DFT results

double perovskite Sr2InSbO6 / r²SCAN / Sr-site Vzz -4.74 ×10²¹ V/m² / Sr quadrupolar asymmetry parameter ηQ 0.58 / magnitude of CQ(Sr) 35.0 MHz / highest ν_NQR(Sr) 5.67 MHz / In-site Vzz 0.87 ×10²¹ V/m² / In quadrupolar asymmetry parameter ηQ 0.25